Computed values

The reaction O-Hf(NEt2)3* → O-Hf(NHEt)(NEt2)2* + CH2=CH2 (alkene elimination; following O-H* + Hf(NEt2)4 → O-Hf(NEt2)3* + HNEt2; the grafted Hf is bonded to one O and one OH of the surface) on hydroxylated α-cristobalite SiO2(101) with 4.9 single silanols per nm² (1.63 nm² slab cell) was studied in HSE06-D3(BJ)//r²SCAN+rVV10 (remark: not checked against measurements), where its activation barrier relative to an intermediate equals 2.72 eV and its barrier for the back reaction out of an intermediate equals 1.38 eV.